Simulation summary

monoclinic HfTa<sub>4</sub>VC<sub>4</sub> (No. 10) by GGA-PBEsol (remark: doubtful: it relaxed to a cell whose proportions differ from the given one's by over 8%) → electronic density of states near the Fermi level (within about 0.4 eV) 0.322 states/eV per atom